Computed values

Calculations on the Mg_Cd^0 defect in Cd1 Mg2 Te4 Zn1 (space group Cm) (32-atom supercell, elemental reference states) with DFT-PBEsol yield a formation enthalpy of -0.87 eV.